Calculated properties

[MACE-MPA-0 (machine-learned potential)] Sr4Sn3Si in Pmm2, +1.5% uniaxial strain along [001]: energy relative to the unstrained cell = 1.446 meV/atom, uniaxial stress, positive in tension = 0.921 GPa
[hybrid DFT (HSE06)] Mo15Sn2Se19 in R-3c, biaxial ε_∥ = -2%, (0001) plane: energy relative to the unstrained cell = 3.582 meV/atom, mean in-plane stress, positive in tension = -1.291 GPa
[PET-OMat-S (machine-learned potential)] alpha-Na2UO4, shear strain of +1.5% between the [100] and [010] directions: energy relative to the unstrained cell = 0.254 meV/atom, shear stress = 0.387 GPa
[MACE-MPA-0 (machine-learned potential)] LiAgC2 in P-6m2, biaxial ε_∥ = -1.5%, (0001) plane: energy relative to the unstrained cell = 2.964 meV/atom, mean in-plane stress, positive in tension = -1.757 GPa
[HISS] LaY2O4 in Cmcm, biaxial ε_∥ = -1.5%, (001) plane: energy relative to the unstrained cell = 6.157 meV/atom, mean in-plane stress, positive in tension = -4.463 GPa
[DFT-PBEsol] chalcopyrite ZnSnSb2, +2.4% axial strain along [110] at fixed cross-section: energy relative to the unstrained cell = 4.496 meV/atom, uniaxial stress, positive in tension = 1.894 GPa
[DFT-PBEsol] AgCu8 in P-31m, -0.5% [1-100] uniaxial strain: energy relative to the unstrained cell = 0.224 meV/atom, uniaxial stress, positive in tension = -0.929 GPa
[PET-OMAD-S (machine-learned potential)] AgInSe2 in R-3m, +1% [11-20] uniaxial strain: energy relative to the unstrained cell = 0.412 meV/atom, uniaxial stress, positive in tension = 0.624 GPa
[DFT-PBEsol] φ-AgIn2, +0.5% [110] uniaxial strain (remark: doubtful: the k-mesh, or the interpolation on it, may be too coarse): energy relative to the unstrained cell = -0.016 meV/atom, uniaxial stress, positive in tension = 0.025 GPa
[DFT (r2SCAN)] RbPbBi in P63mc, biaxial ε_∥ = +2%, (11-20) plane: energy relative to the unstrained cell = 3.360 meV/atom, mean in-plane stress, positive in tension = 0.631 GPa
[PET-MAD-S 1.6 (machine-learned potential)] MgTiF6 in P-31c, +3% [0001] uniaxial strain: energy relative to the unstrained cell = 3.352 meV/atom, uniaxial stress, positive in tension = 3.001 GPa
[PET-OMAD-S (machine-learned potential)] Ag5FCl4 in I4/mmm, biaxial ε_∥ = +1.2%, (001) plane: energy relative to the unstrained cell = 0.981 meV/atom, mean in-plane stress, positive in tension = 0.619 GPa
[PET-OMat-S (machine-learned potential)] MgLu3Rh3Cu2 in Amm2, +1.6% biaxial strain in the (001) plane, other dimensions held: energy relative to the unstrained cell = 6.293 meV/atom, mean in-plane stress, positive in tension = 3.329 GPa
[DFT (r2SCAN)] η-AuSn4 in Ccce, +3.6% axial strain along [100] at fixed cross-section (remark: doubtful): energy relative to the unstrained cell = 8.793 meV/atom
[PET-MAD-S 1.6 (machine-learned potential)] SrIr2P2 in I4/mmm, -3% [110] uniaxial strain: energy relative to the unstrained cell = 14.32 meV/atom, uniaxial stress, positive in tension = -8.504 GPa
[DFT-PBEsol] In6P4AsSb in P3m1, -1% biaxial strain in the (0001) plane: energy relative to the unstrained cell = 2.125 meV/atom, mean in-plane stress, positive in tension = -1.256 GPa